Compound & Space group & Method & Remark & ΔH$_{f}$ [eV atom⁻¹] \\
\hline
trigonal Ti$_{3}$S$_{3}$SeTe$_{2}$ & P31m, no. 157 & r2SCAN+D3(BJ) & - & -1.30 \\
monoclinic Li$_{2}$H$_{6}$S$_{3}$O & Cm, no. 8 & DFT-LDA & doubtful: it includes the strain energy of another functional's geometry & -0.74 \\
MoSiC2 & R3m & DFT-LDA & - & 0.29 \\
Y2PtGe & Amm2 & HSE & - & -1.23 \\